First-principles data

r2SCAN meta-GGA gives the (12̄2) face of Ta-Nb-W compound Ta₈Nb₃W₂ (P1̄) a specific surface energy of 2.6 J m⁻². r2SCAN meta-GGA predicts that the (310) face of cobalt zinc nitride Co₃ZnN (Pm3̄m) has a specific surface energy of 1.9 J m⁻². r2SCAN+U gives Sr₁₅ZnCo₈Nb₈O₄₈ (102̄) (P1) (spin polarization neglected) a specific surface energy of 1.5 J m⁻². r2SCAN meta-GGA gives the (211) face of Mg-Pt-Cu compound MgPt₆Cu (Fm3̄m) a specific surface energy of 1.9 J m⁻². r2SCAN+rVV10 predicts that the (331̄) face of magnesium beryllium telluride MgBe₂Te₃ (Cc) has a specific surface energy of 0.5 J m⁻². r2SCAN+rVV10 predicts that the (102) face of nickel niobium oxide Ni₄Nb₂O₉ (Pbcn) has a specific surface energy of 1.6 J m⁻². r2SCAN meta-GGA gives Sr₂LuNbO₆ double perovskite (101̄) a specific surface energy of 1.3 J m⁻². r2SCAN meta-GGA gives the (11-3) surface of Ca2TiRuO6 (P21/c) a specific surface energy of 1.3 J m⁻². r2SCAN+D4 predicts that Nd₃N₂SeBr (201) (Pnma) has a specific surface energy of 0.6 J m⁻². r2SCAN meta-GGA gives the (112) face of thallium cadmium zinc chloride Tl₂₄CdZn₇Cl₄₀ (I4̄m2) a specific surface energy of 0.2 J m⁻². r2SCAN meta-GGA predicts that the (110) face of scandium cadmium nitride Sc₃CdN (Pm3̄m) has a specific surface energy of 1.9 J m⁻². r2SCAN meta-GGA predicts that the (310) surface of Ca3MgO4 (Pm-3m) has a specific surface energy of 1.0 J m⁻². r2SCAN meta-GGA predicts that the (100) surface of Ba4H6O (P42/nmc) has a specific surface energy of 0.4 J m⁻². r2SCAN meta-GGA gives La₁₆Si₁₁Sb (301) (P4̄) a specific surface energy of 1.0 J m⁻². r2SCAN meta-GGA predicts that SiTeS (101) (C2/m) has a specific surface energy of 0.0 J m⁻². r2SCAN meta-GGA gives the (001) face of Fe-Co-Al compound Fe₂Co₂Al (I4/mmm) a specific surface energy of 2.6 J m⁻². r2SCAN meta-GGA predicts that the (010) face of aluminum germanide Al₅Ge (Cmmm) has a specific surface energy of 0.8 J m⁻². r2SCAN meta-GGA predicts that the (103) surface of Ba2Zn3As2O2 (I4/mmm) has a specific surface energy of 0.7 J m⁻². r2SCAN meta-GGA predicts that the (101) surface of Zn2GeAs4 (Pnma) has a specific surface energy of 0.5 J m⁻². r2SCAN+rVV10 predicts that Sn₁₆Sb(BF₄)₇F₂₈ (101̄) (Cm) (remark: perhaps lowered by a distortion) has a specific surface energy of 0.2 J m⁻². r2SCAN meta-GGA gives the (331) face of Zr-W-Tc compound ZrWTc₂ (Fm3̄m) a specific surface energy of 3.0 J m⁻². r2SCAN+rVV10 gives the (310) face of magnesium cadmium sulfide MgCd₂S₃ (Cmc2₁) a specific surface energy of 0.6 J m⁻². r2SCAN meta-GGA predicts that dititanium nitride (100) (Fd3̄m) has a specific surface energy of 1.7 J m⁻². r2SCAN meta-GGA predicts that L12 Pt₃Ga (221) (Pm3̄m) has a specific surface energy of 1.7 J m⁻². r2SCAN meta-GGA predicts that the (001) surface of Y17InIr6O36 (P1) has a specific surface energy of 1.3 J m⁻². r2SCAN meta-GGA gives ordered Ga₀.₅Al₀.₅N (210) (Pna2₁) a specific surface energy of 2.2 J m⁻². r2SCAN meta-GGA gives Hf₆CO₂ (101̄0) (P3̄1m) a specific surface energy of 1.8 J m⁻². r2SCAN meta-GGA predicts that Mg₂ScSbO₆ (011̄2) (R3) (remark: may be polar) has a specific surface energy of 1.8 J m⁻². r2SCAN meta-GGA predicts that sodium niobate (021) (Pnma) (remark: perhaps lowered by a distortion) has a specific surface energy of 0.4 J m⁻². r2SCAN meta-GGA predicts that the (213̄4) face of magnesium ruthenium oxide Mg₃RuO₆ (R3̄) has a specific surface energy of 1.1 J m⁻². r2SCAN meta-GGA predicts that KSr₂Si₄O₁₀F (100) (P1̄) (remark: may be polar) has a specific surface energy of 1.1 J m⁻². r2SCAN meta-GGA predicts that the (101̄0) face of Er-Rh-In compound Er₃Rh₂In₃ (P6̄2m) has a specific surface energy of 1.2 J m⁻².